ZrSnPtS₆ (zirconium tin platinum sulfide) (No. 156), +1.5% shear, axes [112̄0] and [11̄00] by rVV10 (remark: without LO-TO splitting) -> top optical phonon 339 cm⁻¹
WMo₃Se₈ (tungsten molybdenum selenide) (No. 187), uniaxial [112̄0] strain of +1.5%, laterally clamped by PET-OMAD-S+D3(BJ) (machine-learned potential) (remark: without LO-TO splitting) -> top optical phonon 354 cm⁻¹
Sr₂ScNbO₆ (strontium scandium niobium oxide) (No. 148), in the Sr₂ScBiO₆ lattice by DFT (r2SCAN) (remark: without LO-TO splitting) -> top optical phonon 769 cm⁻¹
Ag-Al compound Ag₈Al (No. 139), (110) biaxial strain, ε = +1.5% by SevenNet-l3i5 (machine-learned potential) (remark: without LO-TO splitting) -> top optical phonon 169 cm⁻¹
Ba₂TcH₇ (barium technetium hydride) (No. 8) by DFT (r2SCAN) (remark: without LO-TO splitting) -> top optical phonon 1953 cm⁻¹
Ca₃RhC₄ (calcium rhodium carbide) (No. 12) by DFT (r2SCAN) (remark: without LO-TO splitting) -> top optical phonon 1708 cm⁻¹
VNb₂CN₂ (No. 38) by DFT (PBEsol) (remark: without LO-TO splitting) -> top optical phonon 616 cm⁻¹
Ta-Tl compound Ta₃Tl (No. 123) by DFT (r2SCAN) (remark: without LO-TO splitting) -> top optical phonon 183 cm⁻¹
CuSeO3 (P-1) by r2SCAN+D3(BJ) (remark: not the ground state; without LO-TO splitting) -> top optical phonon 806 cm⁻¹
SnGeN₂ (No. 194) by DFT (r2SCAN) (remark: without LO-TO splitting) -> top optical phonon 749 cm⁻¹
LaFe₂Ge₂ (lanthanum iron germanide) (No. 139) by DFT (PBEsol) (remark: without LO-TO splitting) -> top optical phonon 318 cm⁻¹
BaCa₄Te₅ (barium calcium telluride) (No. 12) by MACE-MPA-0 (machine-learned potential) (remark: without LO-TO splitting) -> top optical phonon 175 cm⁻¹